Calculated properties

With r2SCAN+rVV10, we obtain for Pt2RhTe6 [C2/m] a principal EFG component Vzz at the Pt site of 8.19 ×10²¹ V/m² and an asymmetry parameter of the electric field gradient at Pt of 0.05.
Calculations on P-4m2 CdZnTe2(001) [zincblende (100)] on Pnnm RuAs2(101) with r2SCAN+rVV10 with HSE06 band edges (remark: this method missed its lab check) yield a valence band offset Ev(CdZnTe₂) − Ev(RuAs₂) of -0.35 eV.
Calculations on V₅W₄Fe [P4/mmm, No. 123] with r2SCAN + spin-orbit coupling yield a magnetocrystalline anisotropy coefficient of -1.30 MJ/m³ and a magnetocrystalline anisotropy energy of -0.38 meV per magnetic atom.
Calculations on Ba3BN3 [P4/mmm] with HSE06 + spin-orbit coupling yield a thermopower of the undoped material at 600 K assuming DOS-proportional scattering of -946 μV/K.
Calculations on YIn₈ [I4/mmm, No. 139] with r²SCAN yield an energy above the convex hull of 92 meV per atom.
With r2SCAN + spin-orbit coupling, we obtain for La₂Co₂Te [P6₃/mmc, No. 194] a magnetocrystalline anisotropy coefficient of -0.016 MJ/m³ and a magnetocrystalline anisotropy energy of -0.0065 meV per magnetic atom.
With r2SCAN + spin-orbit coupling, we obtain for electrons in CrO2F2 [P21/c] (remark: The electrons are so heavy that they may hop rather than move in bands, which the calculation assumes) a peak τ-scaled power factor σS²/τ at 900 K of 9.1 ×10¹⁰ W/(m K² s).
Calculations on vanadium incorporated on the U sublattice in Cs₂UO₂(P₂O₇) [Pmmn, No. 59] (growth conditions most conducive to defect formation) with r2SCAN with HSE06 band edges yield a formation energy with the Fermi level at midgap of 1.87 eV.
With HSE06 + spin-orbit coupling, we obtain for p-type conduction in β-gallium(II) sulfide a thermoelectric power at 300 K and a carrier density of 1e+21 cm⁻³ of 30 μV/K.
Calculations on Rb₈I₃Br₄ [C2/m, No. 12] with r2SCAN+rVV10 yield an enthalpy of formation of -1.71 eV/atom.
With r²SCAN, we obtain for SrTc₂O₈ [R3̄, No. 148] (T = 300 K) an upper cut-off frequency enclosing 90% of the integrated spectral thermal conductivity κ(ω) for 100 nm grains of 335 cm-1.
Calculations on Ba₅AuAs [P2₁/m, No. 11] with r2SCAN+rVV10 yield a magnetic moment per atom of 0.00 μ_B/atom.
Calculations on PtAg₆Au₁₂ [R3̄, No. 148] with r²SCAN yield a principal EFG component Vzz at the Pt site of 4.17 ×10²¹ V/m² and an asymmetry parameter of the electric field gradient at Pt of 0.00.
With r²SCAN, we obtain for BaIr2GaP [I4mm] a principal EFG component Vzz at the Ir site of 14.4 ×10²¹ V/m² and an asymmetry parameter of the electric field gradient at Ir of 0.51.
Calculations on a-Al–La–O (28.8 at.% Al, 11.2 at.% La and 60 at.% O) with r2SCAN+U with HSE06's shift (remark: a learned potential made the glass) yield a calculated Eg (Tauc) of 5.715 eV and a n at 633 nm of 1.803.
Calculations on Bi (0001)/Si-terminated FeSi-structured CoSi (111) with r2SCAN+rVV10 yield an adhesion work (no more than twice the surface energy of the metal) of 0.71 J m⁻².
Calculations on MnRuIr₂ [I4/mmm, No. 139] with r²SCAN yield a principal EFG component Vzz at the Ru site of -0.01 ×10²¹ V/m² and a principal EFG component Vzz at the Ir site of 5.40 ×10²¹ V/m².
Calculations on a Ti contact on InGaAs₂ (110) with r²SCAN yield an interfacial energy γ of -0.92 J m⁻².
With HSE06 + spin-orbit coupling, we obtain for p-type conduction in SnAs₄Te₇ [P3̄m1, No. 164] a peak τ-scaled power factor σS²/τ at 300 K of 19 ×10¹⁰ W/(m K² s) and a peak τ-scaled power factor σS²/τ at 600 K of 25 ×10¹⁰ W/(m K² s).
With r²SCAN, we obtain for BaCa₂Ag₂ [I4/mmm, No. 139] a N(EF) of 0.50 per eV per atom and a bare Sommerfeld coefficient of 5.85 mJ/(mol K²).
Calculations on BiInS2 [R3m] with r2SCAN+rVV10 yield an rms displacement of Bi along c at 298 K of 0.128 Å, a Bi RMS displacement ⊥ c at 298 K of 0.102 Å, an rms displacement of In along c at 298 K of 0.151 Å, an In RMS displacement ⊥ c at 298 K of 0.158 Å, an rms displacement of S along c at 298 K of 0.124 Å and a S RMS displacement ⊥ c at 298 K of 0.108 Å.
Calculations on an a-Nb₂Zr₂O₉/ML WSe₂ gate stack with r2SCAN with hybrid band edges (remark: a learned potential made the glass; this method failed its lab check) yield an electron barrier height of 0.16 eV.
Calculations on Fe₆CoPt₅ [Immm, No. 71] with r2SCAN + spin-orbit coupling yield a Co orbital magnetic moment (spin quantization axis along b) of 0.056 μ_B and an orbital magnetic moment of cobalt with spins along the a axis of 0.055 μ_B.
With r²SCAN, we obtain for Cs3Hg2CdF9 [P-3m1] a principal EFG component Vzz at the Hg site of -0.23 ×10²¹ V/m², an asymmetry parameter of the electric field gradient at Hg of 0.00, an absolute value of the nuclear quadrupole coupling constant of mercury of 2.17 MHz and a highest nuclear quadrupole resonance frequency of mercury of 1.08 MHz.
Calculations on electrons in CaBiSbO6 [P-31c] with r2SCAN + spin-orbit coupling yield a thermoelectric power at 900 K and a carrier density of 1e+21 cm⁻³ of -48 μV/K.
With HSE06 + spin-orbit coupling, we obtain for As₂SeS₂ [P2₁/c, No. 14] a S (undoped, second-best conducting axis, 900 K) of -95 μV/K and a thermoelectric power of the undoped crystal along its least conducting principal axis at 900 K of -5 μV/K.
Calculations on Tl₂HgPuCl₆ [R3, No. 146] with r2SCAN+U yield a principal EFG component Vzz at the Hg site of -0.36 ×10²¹ V/m², an asymmetry parameter of the electric field gradient at Hg of 0.00, an absolute value of the nuclear quadrupole coupling constant of mercury of 3.38 MHz and a highest nuclear quadrupole resonance frequency of mercury of 1.69 MHz.
Calculations on the 197Au nuclear gamma resonance (NGR) spectrum of HfAu₄ [I4/m, No. 87] with r²SCAN yield a QS(Au) of -0.50 mm/s, a principal EFG component Vzz at the Au site of -4.54 ×10²¹ V/m² and an asymmetry parameter of the electric field gradient at Au of 0.49.
Calculations on SrOs₂P₂ [I4/mmm, No. 139] with r²SCAN yield an absolute value of the nuclear quadrupole coupling constant of osmium of 485 MHz and a highest nuclear quadrupole resonance frequency of osmium of 242 MHz.
With r2SCAN+rVV10 with HSE06 band edges, we obtain for R-3m Bi2Te2Se(0001) on P4/nmm WO3(001) (remark: this method missed its lab check) a conduction band offset Ec(Bi₂Te₂Se) − Ec(WO₃) of 0.50 eV.
With r2SCAN + spin-orbit coupling, we obtain for CoIr5 [Cmmm] a magnetocrystalline anisotropy coefficient of 3.60 MJ/m³ and a magnetocrystalline anisotropy energy of 1.9 meV per magnetic atom.
With r²SCAN, we obtain for Ti₃VMn₂ [P4/mmm, No. 123] a D(EF) of 1.05 per eV per atom.